Relaxed structures from a DFT study of Ga on Zn's site next to a vacancy of Zn in ZnO (P63mc)

They can include metastable forms and reference structures, such as a clean host or a free molecule. Learned potentials proposed many of the starting structures, and made any amorphous part.

A periodic cell (GaO150Zn148, charge -1), relaxed in HSEsol:
299
Lattice="16.0773 0 0 -8.0386 13.9233 0 0 0 15.5023" pbc="T T T"
Zn 6.411 1.839 0.006
Zn 0.002 1.852 0.015
Zn 9.636 1.851 0.003
Zn 12.863 1.855 0.004
Zn -1.606 4.646 -0.001
Zn 1.606 4.644 0.006
Zn 8.035 4.643 -0.002
Zn 11.254 4.653 0.003
Zn -0.007 7.431 0.002
Zn 3.213 7.427 0.001
Zn -3.221 7.462 0.006
Zn 9.651 7.451 0.006
Zn -4.826 10.221 0.038
Zn 1.599 10.213 0.002
Zn 4.82 10.21 0.006
Ga -6.433 12.996 0.001
Zn -3.227 12.991 0.038
Zn -0.034 12.981 0.006
Zn 3.212 12.99 -0.001
Zn 6.436 12.995 0.015
O -6.635 13.113 1.776
O 3.209 1.87 1.945
O -4.83 10.033 1.894
O 8.023 10.209 1.945
O -3.065 13.089 1.894
O -0.003 1.878 1.961
O 6.436 1.888 1.959
O 9.644 1.854 1.964
O 12.866 1.854 1.964
O -1.603 4.638 1.96
O 1.61 4.646 1.966
O 4.816 4.648 1.961
O 8.035 4.643 1.96
O 11.254 4.644 1.964
O -3.193 7.407 1.959
O 0.01 7.422 1.963
O 3.216 7.425 1.963
O 6.422 7.428 1.961
O 9.621 7.405 1.959
O -1.588 10.199 1.952
O 1.616 10.203 1.963
O 4.82 10.206 1.966
O 0.027 12.985 1.959
O 3.22 12.992 1.96
O 6.411 12.986 1.961
Zn 1.626 0.91 2.578
Zn 4.813 0.899 2.578
Zn 8.015 0.914 2.564
Zn 11.251 0.926 2.577
Zn 14.483 0.92 2.576
Zn 0.002 3.719 2.589
Zn 3.216 3.709 2.586
Zn 6.428 3.719 2.583
Zn 9.644 3.714 2.574
Zn 12.862 3.716 2.577
Zn -1.604 6.498 2.581
Zn 1.61 6.499 2.588
Zn 4.821 6.498 2.584
Zn 8.032 6.496 2.583
Zn 11.255 6.524 2.564
Zn -3.236 9.319 2.572
Zn -0.003 9.283 2.584
Zn 3.215 9.279 2.588
Zn 6.434 9.283 2.586
Zn 9.667 9.305 2.578
Zn -1.65 12.066 2.572
Zn 1.609 12.063 2.581
Zn 4.819 12.062 2.589
Zn 8.064 12.059 2.578
O 1.597 0.937 4.532
O 8.042 0.931 4.538
O 11.256 0.928 4.544
O 14.468 0.929 4.544
O 4.829 0.953 4.548
O 6.431 3.723 4.55
O 9.646 3.713 4.543
O 12.863 3.711 4.544
O -1.599 6.488 4.549
O 4.821 6.498 4.55
O 8.03 6.492 4.55
O 11.253 6.493 4.538
O -3.2 9.263 4.546
O 9.628 9.265 4.548
O -1.584 12.062 4.546
O 1.62 12.064 4.549
O 8.025 12.071 4.532
O 0 3.716 4.553
O 3.213 3.713 4.551
O 1.611 6.496 4.552
O 0.007 9.278 4.55
O 3.218 9.28 4.552
O 6.429 9.284 4.551
O 4.82 12.065 4.553
O -4.828 12.069 4.923
Zn -4.821 10.208 5.115
Zn -3.213 12.994 5.115
Zn 3.214 1.843 5.16
Zn -0.001 1.856 5.162
Zn 6.434 1.858 5.156
Zn 9.645 1.856 5.155
Zn 12.862 1.856 5.161
Zn -1.61 4.639 5.167
Zn 1.608 4.639 5.168
Zn 4.821 4.639 5.165
Zn 8.041 4.64 5.164
Zn 11.254 4.643 5.155
Zn -3.214 7.422 5.152
Zn -0.001 7.426 5.164
Zn 3.216 7.425 5.169
Zn 6.432 7.428 5.165
Zn 9.646 7.422 5.156
Zn -1.615 10.214 5.154
Zn 1.607 10.211 5.164
Zn 4.825 10.21 5.168
Zn 8.049 10.218 5.16
Zn -6.432 12.995 5.152
Zn 0.003 12.996 5.152
Zn 3.216 12.998 5.167
Zn 6.431 12.995 5.162
O -0.009 1.868 7.13
O 3.211 1.866 7.131
O 6.441 1.871 7.127
O 9.65 1.858 7.125
O 12.861 1.857 7.13
O -1.609 4.638 7.134
O 1.606 4.644 7.136
O 4.822 4.645 7.133
O 8.041 4.64 7.131
O 11.254 4.636 7.125
O -3.209 7.408 7.124
O 0.004 7.421 7.132
O 3.215 7.425 7.136
O 6.426 7.424 7.133
O 9.639 7.41 7.127
O -4.824 10.153 7.144
O -1.598 10.204 7.128
O 1.613 10.209 7.132
O 4.82 10.21 7.136
O 8.028 10.209 7.131
O -3.167 13.024 7.144
O 0.019 12.998 7.124
O 3.217 12.998 7.134
O 6.416 12.997 7.13
O -6.482 13.025 7.164
Zn -4.818 12.064 7.57
Zn 1.603 0.939 7.749
Zn 4.828 0.935 7.734
Zn 8.039 0.928 7.735
Zn 11.253 0.93 7.746
Zn 14.47 0.928 7.744
Zn 3.216 3.715 7.746
Zn 6.432 3.717 7.746
Zn 9.647 3.712 7.744
Zn 12.859 3.713 7.746
Zn -1.605 6.495 7.745
Zn 8.035 6.494 7.746
Zn 11.254 6.497 7.735
Zn -3.211 9.273 7.73
Zn 0.002 9.28 7.741
Zn 6.429 9.28 7.746
Zn 9.643 9.274 7.734
Zn -1.598 12.067 7.73
Zn 1.611 12.066 7.745
Zn 8.027 12.065 7.749
Zn -0.002 3.716 7.75
Zn 1.608 6.498 7.752
Zn 4.822 6.498 7.752
Zn 3.215 9.281 7.752
Zn 4.819 12.066 7.75
O -4.823 12.067 9.623
O 1.603 0.943 9.722
O 4.824 0.941 9.709
O 8.043 0.931 9.704
O 11.253 0.929 9.715
O 14.465 0.931 9.716
O -0.003 3.716 9.719
O 3.215 3.722 9.714
O 6.431 3.718 9.713
O 9.647 3.712 9.713
O 12.86 3.713 9.715
O -1.605 6.495 9.713
O 1.608 6.499 9.718
O 4.821 6.498 9.718
O 8.034 6.494 9.713
O 11.254 6.492 9.704
O -3.208 9.273 9.704
O 0.008 9.277 9.708
O 3.214 9.281 9.718
O 6.423 9.278 9.714
O 9.636 9.274 9.709
O -1.596 12.064 9.704
O 1.611 12.066 9.713
O 4.819 12.067 9.719
O 8.023 12.063 9.722
Zn -0.006 1.86 10.331
Zn 3.22 1.862 10.319
Zn 6.435 1.856 10.32
Zn 9.644 1.857 10.332
Zn 12.858 1.859 10.333
Zn -1.612 4.643 10.334
Zn 1.606 4.643 10.332
Zn 4.825 4.642 10.333
Zn 8.04 4.64 10.333
Zn 11.252 4.642 10.332
Zn -3.218 7.424 10.321
Zn -0.003 7.427 10.332
Zn 3.214 7.426 10.336
Zn 6.431 7.423 10.333
Zn 9.648 7.422 10.32
Zn -4.822 10.227 10.265
Zn -1.606 10.209 10.309
Zn 1.605 10.212 10.332
Zn 4.821 10.21 10.332
Zn 8.036 10.204 10.319
Zn -6.413 12.984 10.26
Zn -3.23 12.985 10.265
Zn -0.001 12.998 10.321
Zn 3.211 12.997 10.334
Zn 6.425 12.998 10.33
O -4.825 10.221 12.249
O -6.432 12.995 12.25
O -3.226 12.991 12.249
O -0.003 1.858 12.303
O 3.211 1.862 12.289
O 6.435 1.858 12.285
O 9.645 1.857 12.298
O 12.86 1.857 12.3
O -1.61 4.642 12.301
O 1.606 4.643 12.299
O 4.823 4.641 12.299
O 8.038 4.641 12.299
O 11.252 4.642 12.298
O -3.219 7.423 12.286
O -0.002 7.426 12.297
O 3.215 7.426 12.302
O 6.43 7.425 12.299
O 9.647 7.421 12.285
O -1.604 10.208 12.272
O 1.606 10.212 12.297
O 4.82 10.21 12.299
O 8.031 10.211 12.289
O 0 12.999 12.286
O 3.213 12.996 12.301
O 6.428 12.997 12.303
Zn 1.611 0.922 12.859
Zn 4.827 0.918 12.884
Zn 8.034 0.926 12.92
Zn 11.249 0.929 12.921
Zn 14.465 0.931 12.919
Zn -0.002 3.718 12.917
Zn 3.216 3.715 12.913
Zn 6.432 3.707 12.918
Zn 9.645 3.713 12.922
Zn 12.858 3.716 12.921
Zn -1.615 6.505 12.919
Zn 1.604 6.501 12.919
Zn 4.824 6.497 12.919
Zn 8.043 6.499 12.918
Zn 11.254 6.502 12.92
Zn -3.221 9.29 12.884
Zn -0.008 9.286 12.915
Zn 3.21 9.284 12.919
Zn 6.429 9.281 12.913
Zn 9.657 9.284 12.884
Zn -4.824 12.067 12.862
Zn -1.617 12.067 12.884
Zn 1.598 12.069 12.919
Zn 4.817 12.065 12.917
Zn 8.045 12.067 12.859
O 4.809 0.927 14.835
O -3.221 9.305 14.836
O 9.64 9.295 14.835
O -1.631 12.06 14.836
O 1.611 0.838 14.86
O 8.03 0.922 14.88
O 11.256 0.927 14.884
O 14.48 0.922 14.883
O 0.007 3.697 14.881
O 3.204 3.701 14.878
O 6.426 3.708 14.879
O 9.647 3.712 14.884
O 12.864 3.712 14.884
O -1.613 6.502 14.88
O 1.605 6.497 14.882
O 4.822 6.498 14.883
O 8.04 6.503 14.879
O 11.255 6.508 14.88
O -0.003 9.283 14.876
O 3.214 9.285 14.882
O 6.435 9.297 14.878
O -4.926 12.126 14.857
O 1.601 12.069 14.88
O 4.84 12.068 14.881
O 8.118 12.109 14.86
Zn 3.236 1.849 15.498
Zn 4.821 4.636 15.501
Zn 6.434 7.43 15.501
Zn -1.621 10.218 15.499
Zn 8.055 10.196 15.498
